Hf1 Ni4 V1 [Pmmn] | r2SCAN meta-GGA | theoretical density 10.19 g cm⁻³ | average nearest-neighbor distance ⟨d$_{NN}$⟩ 2.473 Å | a-axis lattice constant 3.106 Å | unit cell dimension b 7.827 Å | lattice constant c 6.225 Å | ⟨d$_{NN}$⟩ (Hf site, 12-fold coordination) 2.723 Å
C6 Cl4 Ru2 S6 [C2/m], at 2 GPa | r²SCAN+rVV10 | theoretical density 2.436 g cm⁻³ | average nearest-neighbor distance ⟨d$_{NN}$⟩ 1.765 Å | first-shell ⟨d⟩ at the S site 1.523 Å
Ag2CuPS4 [Ama2] | HSE06 hybrid DFT | theoretical density 4.497 g cm⁻³ | average nearest-neighbor distance ⟨d$_{NN}$⟩ 2.210 Å | a-axis lattice constant 7.926 Å | unit cell dimension b 8.032 Å | lattice constant c 10.17 Å
C1 Mo1 Sc1 [P3m1] | r2SCAN meta-GGA | theoretical density 5.753 g cm⁻³ | average nearest-neighbor distance ⟨d$_{NN}$⟩ 2.174 Å | a-axis lattice constant 3.163 Å | lattice constant c 15.29 Å | ⟨d$_{NN}$⟩ (Sc site, 3-fold coordination) 2.237 Å
Au1 Pd1 Sc1 [P4/mmm] | r2SCAN meta-GGA | theoretical density 10.94 g cm⁻³ | average nearest-neighbor distance ⟨d$_{NN}$⟩ 2.846 Å | a-axis lattice constant 3.471 Å | lattice constant c 8.779 Å | ⟨d$_{NN}$⟩ (Pd site, 10-fold coordination) 2.868 Å
At1 I3 N4 Zr4 [Amm2] | r²SCAN+D3(BJ) | theoretical density 5.700 g cm⁻³ | average nearest-neighbor distance ⟨d$_{NN}$⟩ 2.426 Å
Cl1 I1 Zr1 [P-1] | HSE06+D3 | theoretical density 5.047 g cm⁻³ | average nearest-neighbor distance ⟨d$_{NN}$⟩ 2.710 Å | a-axis lattice constant 6.967 Å | unit cell dimension b 7.370 Å | lattice constant c 7.853 Å
Fe2 Mn6 Pd1 [C2/m] | DFT (PBEsol) (remark: not the ground state; doubtful) | theoretical density 9.207 g cm⁻³ | average nearest-neighbor distance ⟨d$_{NN}$⟩ 2.409 Å | a-axis lattice constant 7.913 Å | unit cell dimension b 3.492 Å | lattice constant c 7.567 Å | interaxial angle β in the conventional cell 109.1 degrees
Au5 Pt1 [P-62m] | r2SCAN meta-GGA | theoretical density 19.04 g cm⁻³ | average nearest-neighbor distance ⟨d$_{NN}$⟩ 2.841 Å | a-axis lattice constant 4.960 Å | lattice constant c 4.828 Å | ⟨d$_{NN}$⟩ (Au site, 12-fold coordination) 2.897 Å
MoTi3NiSi7 [Pmm2] | r2SCAN meta-GGA | theoretical density 4.506 g cm⁻³ | average nearest-neighbor distance ⟨d$_{NN}$⟩ 2.397 Å | a-axis lattice constant 2.818 Å | unit cell dimension b 9.720 Å | lattice constant c 6.658 Å | ⟨d$_{NN}$⟩ (Ti site, 8-fold coordination) 2.662 Å
C3 Ta2 Zr2 [C2/m] | r2SCAN meta-GGA | theoretical density 10.21 g cm⁻³ | average nearest-neighbor distance ⟨d$_{NN}$⟩ 2.193 Å | a-axis lattice constant 10.58 Å | unit cell dimension b 3.191 Å | lattice constant c 5.648 Å | interaxial angle β in the conventional cell 98.09 degrees
CsFe2P2 [I4/mmm] | DFT (PBEsol) | theoretical density 5.171 g cm⁻³ | average nearest-neighbor distance ⟨d$_{NN}$⟩ 2.448 Å | a-axis lattice constant 3.763 Å | lattice constant c 13.90 Å | ⟨d$_{NN}$⟩ (P site, 4-fold coordination) 2.163 Å
Cs1 K1 Sb2 Zn2 [P-3m1] | DFT (PBEsol) | theoretical density 4.599 g cm⁻³ | average nearest-neighbor distance ⟨d$_{NN}$⟩ 3.008 Å | a-axis lattice constant 4.519 Å | lattice constant c 11.15 Å | ⟨d$_{NN}$⟩ (Sb site, 3-fold coordination) 2.609 Å
Cd1 Hg1 S2 [Cm] | HSE06 hybrid DFT | theoretical density 6.082 g cm⁻³ | average nearest-neighbor distance ⟨d$_{NN}$⟩ 2.554 Å
rocksalt mercury(II) selenide [Fm-3m] | r2SCAN meta-GGA | theoretical density 9.826 g cm⁻³ | average nearest-neighbor distance ⟨d$_{NN}$⟩ 2.869 Å | a-axis lattice constant 5.739 Å | smallest separation between any mercury atom and another atom 2.869 Å [measured: HgSe (sphalerite, F-43m): density 8.25 g/cm³]
Al2 Lu3 N1 Y3 [Fmm2] | DFT (PBEsol) | theoretical density 7.000 g cm⁻³ | average nearest-neighbor distance ⟨d$_{NN}$⟩ 2.514 Å | a-axis lattice constant 9.266 Å | unit cell dimension b 9.418 Å | lattice constant c 9.347 Å | first-shell ⟨d⟩ at the Y site 2.352 Å